First-principles data

compound  symmetry  case  theory  remark  result
In6AlP2As5  Cm  neutral indium-on-phosphorus antisite (next to 4 In), 42 atoms per supercell  DFT (PBEsol)  doubtful: the moment doesn't fit the electron count, so bands are partly filled on this k-mesh  calculated gap between filled and empty levels 0.000 eV
PtTe5  P2/m  -  DFT (PBEsol)  -  volume 28.3 Å³ per atom